DFT results

formula, symmetry, system, theory, remark, work function [eV]
Sc4Cu2ZnAl (11-20), R-3m, 11.6 Å thick film, rev-vdW-DF2, -, 4.01
Ta2Co6B (111), Fm-3m, 8.5 Å thick film, DFT (r2SCAN), doubtful, 5.19
LiVTiSe4 (010), Cm, 5.2 Å thick film, DFT-PBEsol, -, 5.22
Mo3Ru5 (11-20), P-6m2, 6.8 Å thick film, r2SCAN+D3(BJ), -, 4.21
Y3Pd2Al (110), P4/mmm, 7.3 Å thick film, DFT (r2SCAN), -, 3.39
TiVW (100), P4/nmm, 10.8 Å thick film, hybrid DFT (HSE06), -, 3.76
OsGa2 (001), Fddd, 10.9 Å thick film, LAK, -, 4.51
TaCrAlC (10-10), P6_3mc, 12.9 Å thick film, DFT-PBEsol, -, 4.20
NbCr (110), Pm-3m, 6.5 Å thick film, r2SCAN+rVV10, -, 4.58
Ti8C2N (001), C2/m, 9.0 Å thick film, OFR2, -, 4.36
TaW2Mo (110), P4mm, 4.5 Å thick film, hybrid DFT (HSE06), -, 4.60
NbCo2B2 (010), Cmc2_1, 9.5 Å thick film, DFT-PBEsol, -, 4.55